Computed values

monoclinic ordered CdSe0.8Te0.2 (C2/m) by GGA-PBEsol → density of states N(E) averaged over approximately EF ± 0.2 eV 0.250 states/eV per atom
tetragonal Sr2Fe2OS2H2 (I4/mmm), cell parameters taken from Sr2Fe2OS2F2 by PBEsol+SOC → density of states N(E) averaged over approximately EF ± 0.2 eV 0.466 states/eV per atom, maximum atom-resolved spin moment 3.380 Bohr magnetons, magnitude of the largest atomic orbital magnetic moment 0.054 Bohr magnetons
hexagonal LaCu2Al (P6_3/mmc) by r2SCAN meta-GGA → density of states N(E) averaged over approximately EF ± 0.2 eV 0.773 states/eV per atom
hexagonal TiAu5 (P-62m) by revTPSS (remark: doubtful: the average over energy may be far from the value at the Fermi level itself, and can even change the other way) → density of states N(E) averaged over approximately EF ± 0.2 eV 0.638 states/eV per atom
GaAlAsBi (P3m1), on the lattice of GaAlAsSb by DFT-LDA → density of states N(E) averaged over approximately EF ± 0.2 eV 0.045 states/eV per atom
trigonal NbTaSi2C4 (P3m1) by optB88-vdW → density of states N(E) averaged over approximately EF ± 0.2 eV 0.397 states/eV per atom
orthorhombic Ca2Pd2Zn (Immm) by r2SCAN meta-GGA → density of states N(E) averaged over approximately EF ± 0.2 eV 0.375 states/eV per atom, isotropically averaged Drude plasma energy 5.192 eV, ρ0λ averaged over transport directions 13.96 10⁻¹⁶ Ω m²
orthorhombic TiRu2RhAl2 (Cmmm) by HSE06 hybrid DFT → density of states N(E) averaged over approximately EF ± 0.2 eV 0.240 states/eV per atom